Calculated properties

## loss of one F atom from adsorbed SiClF to the Ni/Si-terminated NiSi(111) surface, leaving SiCl* and F*
r2SCAN+rVV10//rev-vdW-DF2 results
remark: not checked against measurements
ΔE_r (each adsorbed species calculated separately): -0.97 eV

## surface decomposition of CH₃C(CH₃)N* to CH₃C(CH₂)N* + H* on the Si termination of NiSi₂(111)
rev-vdW-DF2 results
remark: not checked against measurements
ΔE_r (each adsorbed species calculated separately): -0.03 eV

## breakdown of CH₃C(CH)O already adsorbed on tungsten (110) into CH₃CO* and CH*
optB88-vdW//rev-vdW-DF2 results
remark: not checked against measurements
ΔE_r (each adsorbed species calculated separately): -0.81 eV

## H-transfer step from adsorbed CH₃C(CH₂)NH to the Cu(111) surface, CH₃C(CH₂)NH* → CH₃C(CH₂)N* + H*
r2SCAN+rVV10//rev-vdW-DF2 results
remark: not checked against measurements
ΔE_r (each adsorbed species calculated separately): 0.40 eV

## elementary step Ir(cyclo[CCHCHCHCH])(ads) → Ir(ads) + cyclo[CCHCHCHCH](ads) on the Ir(111) surface
RPBE//rev-vdW-DF2 results
remark: this method puts whole depositions too far uphill
ΔE_r (each adsorbed species calculated separately): 0.55 eV

## amorphous Al₂O₃ surface bearing 7.2 OH groups per nm², reaction C6H5S* + H2 → PhSH + H* at a full inhibitor layer of benzenethiol (bound by PhSH + OH* → C6H5S* + H2O; 2.7 per nm²), 1.11 nm² supercell
r2SCAN+rVV10 results
remark: this method missed its lab check on layers' densities and losses; one patch of a glass that a learned potential made; the reference surface relaxed to a lower form; the slab has a lower form
ΔE_rxn (separated reactants → adsorbed products): 0.77 eV
energy of the separated products relative to the separated reactants: 1.75 eV
by-product desorption energy: 0.97 eV

## the reaction SiClN(C(CH3)(NCH(CH3)2))(CH(CH3)2)* → SiN(C(CH3)(NCH(CH3)2))(CH(CH3)2)* + Cl* on Co/Si-terminated CoSi(100)
optB88-vdW//rev-vdW-DF2 results
remark: not checked against measurements
ΔE_r (each adsorbed species calculated separately): 0.19 eV

## surface decomposition of SiCl₃F* to SiCl₃* + F* on the Si termination of Mo₃Si(110)
rev-vdW-DF2 results
remark: not checked against measurements
ΔE_r (each adsorbed species calculated separately): -0.88 eV

## amorphous Ta2O5 with 4.7 OH per nm², reaction [C4H9S]* + HfCl4 → Cl* + [C4H9S]HfCl3 at a full inhibitor layer of butanethiol (bound by BuSH + OH* → C4H9S* + H2O; 3.1 per nm²), 1.27 nm² cell
r2SCAN+rVV10 results
remark: not checked against measurements; one patch of a glass that a learned potential made; the slab has a lower form
energy of the separated products relative to the separated reactants: 0.78 eV

## bare Ru(0001), reaction RuO4 → RuO3* + O* at a full inhibitor layer of aniline (bound by aniline → C6H6N* + ½ H2; 1.9 per nm²), 1.57 nm² cell
optB88-vdW//r2SCAN+rVV10 results
remark: not checked against measurements
ΔE_rxn (separated reactants → adsorbed products): -5.32 eV

## amorphous Zr₂Al₂O₇ network, reaction Zr-O + HF → Zr-F + H-O of one molecule with one Zr-O bond, single typical site, bond length 2.28 Å, first shell of target Zr: 8 O, of leaving O: 2 Al and 2 Zr, angles to the bond at O: 99°, 102°, 135°
r2SCAN on r2SCAN+rVV10 geometries results
remark: the same calculation in r2SCAN+rVV10 missed its lab check on reaction energies; a learned potential made the glass; other bonds change too; the search is unsure in glasses with a metal; the molecule falls apart with no barrier; the attacked bond doesn't fully break
E(product) − E(empty glass) − E(free molecule): 0.60 eV

## reaction Al(N(CH3)2)3I* → Al(N(CH3)2)2I* + N(CH3)2* on Al-terminated γ-TiAl(110)
RPBE//rev-vdW-DF2 results
remark: this method puts whole depositions too far uphill
ΔE_r (each adsorbed species calculated separately): -0.74 eV

## reaction TiCpCl2* → TiCpCl* + Cl* on Si-terminated C54-TiSi2(111)
r2SCAN+rVV10//rev-vdW-DF2 results
remark: this method puts whole depositions too far uphill
ΔE_r (each adsorbed species calculated separately): -0.02 eV

## CH₂C(C)O + O → CHC(C)O + OH reaction with all species adsorbed on Mo(111)
rev-vdW-DF2 results
remark: not checked against measurements
ΔE_r (each adsorbed species calculated separately): 0.51 eV

## hydrogenated amorphous SiCN with 39 atomic percent hydrogen (simulated as Si₃₆N₂₂C₂₈H₅₄), reaction Si-H + HBr → Si-Br + H2 of one molecule with one Si-H bond, for one reaction site picked to give a low-energy transition state, where H bonded to 1 Si is displaced from Si bonded to 1 H, 2 N and 1 C, breaking a 1.5 Å bond
r2SCAN on r2SCAN+rVV10 geometries results
remark: the same calculation in r2SCAN+rVV10 missed its lab check on reaction energies; the glass is a bond-switching model
reaction energy E_rxn (w.r.t. the isolated molecule and bare glass, by-product outgassed, negative if downhill): -0.86 eV

## dissociation of SiCl₃N(C(CH₃)(NCH₃))(CH₃)* into Me-amd* and SiCl₃* on the Si-terminated (011) surface of MnP-type RhSi (axes b < a < c), Me-amd: N,N'-dimethylacetamidinate
RPBE//rev-vdW-DF2 results
remark: not checked against measurements; a lower, chelated state may have been missed
ΔE_r (each adsorbed species calculated separately): -1.08 eV